Computed values

BBrClI in P21/m, under an applied pressure of 3 GPa by HSE06+D3 => largest B–ligand distance in the first coordination shell 2.094 angstrom, (V − V0)/V0 -26.55 %
Li3Tl in Fm-3m, under an applied pressure of 4.5 GPa by r2SCAN => density of electronic states g(E) within roughly 0.2 eV on either side of the Fermi level 0.332 states/eV per atom, average vF 9.645 10⁵ m/s
Na4BaAs2 in R-3m by HSE06 => theoretical Eg (direct) 1.225 eV
Br6LaRbSn in P312 by MACE-MPA-0 (machine-learned potential) => compression modulus 8 GPa
BaCaS2Se2Sr2 in P2/m by PET-OMat-S (machine-learned potential) => ΔHf -2.0 eV/atom
B3 BeTe, +2.25% shear deformation between [110] and [001] by MGGAC => theoretical Eg (direct) 4.414 eV; vs observed: unstrained BeTe (F-43m): smallest direct gap 4.2 eV
In3AlSbAs3 in R3m by PBEsol => compression modulus 55 GPa
ReS3SeSn in P3m1 by HSE06+D3(BJ) => theoretical bandgap 0.0 eV
Si2CGe in P-4m2 by PET-MAD-S 1.6 (machine-learned potential) => atomic volume 15 Å³ per atom
Ge2O6Ti in P-31m by PBEsol => directionally averaged hole effective mass (harmonic mean) 1.026 m0, modulus of rigidity (Hill average) 138.3 GPa, Young's modulus (Voigt–Reuss–Hill average) 346.7 GPa, elastic tensor component C11 431.5 GPa, elastic tensor component C12 170.2 GPa
TaTiW2 in Imm2 by MACE-MPA-0 (machine-learned potential) => modulus of rigidity (Hill average) 86.59 GPa, Young's modulus (Voigt–Reuss–Hill average) 231.0 GPa, Poisson's ratio from the Hill-averaged bulk and shear moduli 0.334, polycrystalline longitudinal sound velocity 4.829 km s⁻¹, polycrystalline transverse sound velocity 2.412 km s⁻¹, ΘD (elastic) 315.6 K
Al2Se3 in P3m1 by r2SCAN+D3(BJ) => cell length a 3.743 angstrom, c-axis lattice parameter 9.394 angstrom, mass per unit volume 4.239 g/cc, average nearest-neighbor distance 2.407 angstrom; vs observed: Al2Se3 (defect wurtzite, P63mc): density 3.91 g/cm³
MoRu2Si in P4/mmm by LDA => ΔHf -0.4 eV/atom
AlAsC2Zr4 in P-6m2 by WC => density of electronic states g(E) within roughly 0.2 eV on either side of the Fermi level 0.500 states/eV per atom
AlPSeZn in R3m by HSE06 => ΔHf -0.8 eV/atom
KO5SbZr in C2/c by DD-RSH-CAM => theoretical bandgap 5.5 eV